Calculated properties

[r²SCAN] interstitial Ga near the interface of amorphous Al2O3 on amorphous InGa3Zn2O8, 6.8 Å into the amorphous InGa3Zn2O8 from interface 1, bonded to 4 O at charge +3, bonded to 1 In + 3 O at charge +1 (remark: one site in one model; shallow levels aren't counted): stable charge across the gap of amorphous InGa3Zn2O8 = 3 e